{"compound": "tetragonal PbClF(001) deposited on tetragonal CdZnTe₂(001) [zincblende (100)]", "method": "r²SCAN+rVV10 with HSE06 band edges", "remark": "this method missed its lab check", "electron barrier from the substrate into the film [eV]": -0.77}
{"compound": "Zr-Cu-Ni metallic glass (30 at.% Cu and 23 at.% Ni, balance Zr)", "method": "r2SCAN meta-GGA", "remark": "a learned potential made the glass; the density missed its lab check", "mean coordination by solid-angle shells": 11.997, "mean bond length by solid-angle shells [Å]": 2.867}
{"compound": "NbCrGe", "space_group": "P-62m", "method": "r²SCAN+SOC", "orbital moment of Nb for c-axis magnetisation [μ_B]": -0.004, "orbital moment of Cr for c-axis magnetisation [μ_B]": -0.012, "Cr orbital moment for magnetization along the a axis [μ_B]": -0.009}
{"compound": "CoPt₅", "space_group": "#12", "method": "r2SCAN meta-GGA", "Co-site Vzz [×10²¹ V/m²]": 5.59, "EFG asymmetry (Co)": 0.21}
{"compound": "Y2Mg3Au2", "space_group": "C2/m", "system": "197Au Mössbauer spectrum", "method": "r2SCAN meta-GGA", "Au quadrupole splitting [mm/s]": -1.41, "Au-site Vzz [×10²¹ V/m²]": -12.9, "EFG asymmetry (Au)": 0.46}
{"compound": "Ca8Au2In", "space_group": "C2/m", "method": "r2SCAN meta-GGA", "Au-site Vzz [×10²¹ V/m²]": -5.54, "EFG asymmetry (Au)": 0.46, "magnitude of e²qQ/h at the Au site [MHz]": 73.3, "Au NQR frequency ν_NQR (highest line) [MHz]": 37.9}
{"compound": "Eu₂H₃I", "space_group": "#164", "method": "r²SCAN+SOC", "anisotropy constant K [MJ/m³]": -2.42, "MCA energy [meV per magnetic atom]": -0.84}
{"compound": "C₂CaK₂O₆", "space_group": "#166", "system": "temp. 300 K", "method": "r2SCAN meta-GGA", "a-axis lattice thermal conductivity [W m-1 K-1]": 2.5, "κL along b [W m-1 K-1]": 2.5, "LTC along the c-axis [W m-1 K-1]": 1.8}
{"compound": "Sb₈Te₉", "space_group": "#166", "method": "HSE06+SOC", "Seebeck coefficient along a at zero doping and T = 300 K [μV/K]": 41, "Seebeck coefficient along a at zero doping and T = 600 K [μV/K]": 0, "Seebeck coefficient along a at zero doping and T = 900 K [μV/K]": -20, "undoped c-axis Seebeck coefficient at 300 K [μV/K]": 164}
{"compound": "Hf2Fe3Si", "space_group": "P63/mmc", "method": "r²SCAN+SOC", "anisotropy constant K [MJ/m³]": -2.62, "MCA energy [meV per magnetic atom]": -0.46}
{"compound": "AlCTi₂", "space_group": "#166", "system": "V_Ti⁰, Ti-rich", "method": "r2SCAN meta-GGA", "unrelaxed E_form [eV]": 5.34}
{"compound": "Al₇Au₂Mg₃", "space_group": "#166", "method": "r2SCAN meta-GGA", "Au-site Vzz [×10²¹ V/m²]": -18.0, "EFG asymmetry (Au)": 0.00, "magnitude of e²qQ/h at the Au site [MHz]": 239, "Au NQR frequency ν_NQR (highest line) [MHz]": 119}
{"compound": "AuBi₄Pt₃Sr₂", "space_group": "#115", "method": "r²SCAN+rVV10", "magnitude of e²qQ/h at the Au site [MHz]": 71.6, "Au NQR frequency ν_NQR (highest line) [MHz]": 35.8}
{"compound": "Al₂GeO₅", "space_group": "#63", "system": "hole transport", "method": "HSE06+SOC", "peak τ-scaled power factor σS²/τ at 300 K [×10¹⁰ W/(m K² s)]": 34, "peak τ-scaled power factor σS²/τ at 600 K [×10¹⁰ W/(m K² s)]": 51, "peak τ-scaled power factor σS²/τ at 900 K [×10¹⁰ W/(m K² s)]": 56}
{"compound": "CaGa₄Ir", "space_group": "#63", "method": "r2SCAN meta-GGA", "magnitude of e²qQ/h at the Ir site [MHz]": 228, "Ir NQR frequency ν_NQR (highest line) [MHz]": 125}
{"compound": "β-sodium gallate", "system": "Mg_Ga, in the growth environment that most promotes this defect", "method": "r²SCAN with HSE06 band edges", "remark": "further charges may be stable", "formation energy E_f of the defect with charge 0 for a Fermi level at the top of the valence band [eV]": 1.42}
{"compound": "HfMnPt₆", "space_group": "#123", "method": "r²SCAN+SOC", "orbital moment of Mn for c-axis magnetisation [μ_B]": 0.029, "Mn orbital moment for magnetization along the a axis [μ_B]": 0.027}
{"compound": "keutschite (AgAsCu₂S₄)", "system": "Hᵢ", "method": "HSE06 hybrid DFT", "(+/-) level relative to the valence band maximum [eV]": 0.61, "(+/-) level's depth below the conduction band minimum [eV]": 0.59}
{"compound": "Al₂MnNb₆", "space_group": "#189", "method": "r²SCAN+SOC", "anisotropy constant K [MJ/m³]": -0.23, "MCA energy [meV per magnetic atom]": -0.22}
{"compound": "B₂Ir₂Sm", "space_group": "#70", "system": "193Ir Mössbauer spectrum", "method": "r2SCAN meta-GGA", "Ir quadrupole splitting [mm/s]": 3.50, "Ir-site Vzz [×10²¹ V/m²]": 22.4, "EFG asymmetry (Ir)": 0.29}
{"compound": "CrIrBr6", "space_group": "C2", "system": "193Ir Mössbauer spectrum", "method": "r²SCAN+rVV10", "Ir quadrupole splitting [mm/s]": 0.15, "Ir-site Vzz [×10²¹ V/m²]": 0.93, "EFG asymmetry (Ir)": 0.46}
{"compound": "Ho on BP(001)", "method": "r2SCAN meta-GGA", "interface energy E_int [J/m2]": -0.72}
{"compound": "rock-salt strontium oxide", "space_group": "#225", "system": "Srᵢ", "method": "r²SCAN with HSE06 band edges", "remark": "further charges may be stable", "(+/0) level relative to the valence band maximum [eV]": 4.77}
{"compound": "Ca2MgO3", "space_group": "P-3m1", "system": "Cl on O's site, site 2d at 1/3 2/3 0.85, in the growth that favours it most", "method": "r²SCAN with HSE06 band edges", "remark": "further charges may be stable", "formation energy with the Fermi level at midgap [eV]": 0.63}